compound  symmetry  system  functional  temperature coefficient of the phonon-limited resistivity at 300 K (r2SCAN, with any spin-orbit correction) [% per K]
KIn2Sb2  R-3m  spin-orbit: if heavy  Ziman's formula (on r2SCAN's electron-phonon coupling, with PBEsol's spin-orbit correction)  0.344
AgAu2Pd2  Cmmm, No. 65  spin-orbit: if heavy  Ziman's formula (on r2SCAN's electron-phonon coupling, with PBEsol's spin-orbit correction)  0.350